Computed values

PBEsol on HSE06 geometries predicts that a boron–manganese defect pair (B_{Ga}–Mn_{Ga}) in wurtzite GaN (charge +1, spin 3/2, about C1 symmetry, nucleus: Ga with 4 N at 1.93 to 2.01 Å, 3.17 Å from the atom with the most spin) has a quadrupole coupling eQVzz/h of ⁶⁹Ga of 21.6 MHz and a net spin on the atom (in its Voronoi cell) of 0.008 electrons.